First-principles data

Within PET-OMAD-S (machine-learned potential), In2PSb (space group R3m) (remark: without LO-TO splitting) is found to have an ω_max(Γ) of 292 1/cm. Within PBEsol, Ag5Cl3Br2(100) (space group Immm) (film 5.9 angstroms in thickness) is found to have an E_vac − E_CBM of 4.85 eV.